Calculations on AcAlPd2 (Pnma) with DFT (r2SCAN) yield a magnetic moment of 0.00 μB/atom.